First-principles data

## Al2InScN4 (Cmmm), P = 1.5 GPa
SCAN+rVV10 results
calculated band gap E_g: 2.56 eV

## Ag2Cu2TiS4 (I-42m)
LDA results
calculated band gap E_g: 1.51 eV